First-principles data

Formula, System, Functional, Remark, ⁶⁷Zn quadrupole coupling C_Q (eQV_zz/h) [MHz], η_Q
"a-InGaZnO4 (low density, 5.24 g/cc)", "Zn atom (bonded to 4 O; 3.79 Å from the defect) at an O vacancy holding one H (charge -1; as H on metal; the missing O was bonded to 1 In and 2 Zn; nearest metals In at 1.7 Å, Zn at 1.8 Å, Zn at 1.9 Å, Zn at 2.5 Å and Zn at 3.2 Å)", r²SCAN, "such values missed their lab check; a learned potential made the glass; metals trap two of the electrons, and in HSE06 such forms are almost never as stable as charge +1", -28.2, 0.87